First-principles data

r2SCAN + T-matrix and Boltzmann transport predicts that the point defect B_Si in 4H-SiC (4H polytype, hexagonal (h) Si site, charge -1, no free-carrier scattering, averaged over directions) (remark: this method missed its lab check on dopants that give free carriers; the defect's scattering is probably a little low) has a number density of defects degrading the 300 K lattice thermal conductivity by 10% of 5.6e+19 per cm³.